formula; symmetry; theory; energy of the lowest-lying other polymorph found by crystal structure prediction with respect to the given structure [meV/atom]
CoFeMn2P2; Pmc21; a search for other structures (r²SCAN, from learned potentials' guesses); 22